Computed values

With DFT-r2SCAN, we obtain for the (001) surface of LiBa2Cu3O6 (Fmmm) (ending in 2 Ba over 2 O, from the bulk band edges) (remark: The ionisation energy lies outside the usual range, so it may be wrong) an ionization potential (IP) of 1.66 eV.